Computed values

A fluorine-on-oxygen substitution (F$_\text{O}$) in monoclinic ZrO$_{2}$ (space group P2$_{1}$/c) (charge +1, on the O site with 3 Zr at 2.05 to 2.16 Å, atom: Zr with 6 O at 2.05 to 2.24 Å and 1 F at 2.20 Å, 2.2 Å from the defect) was studied in r²SCAN, where its ground-state partial charge on zirconium from Bader analysis equals 2.68 e and its defect-induced change in the Bader charge on zirconium equals 0.02 e.